DFT results

| crystal | system | functional | remark | energy relative to the start at s = 1.97 Å [meV per 5-atom cell] |
|---|---|---|---|---|
| an α-In2Se3-type monolayer of Ga2S3 | at -1% biaxial strain, uniform polarization reversal at fixed lattice, starting with the fourfold metal below and sixfold above, s is the path length over all atoms | r2SCAN+rVV10 | not checked against measurements | 109.3 |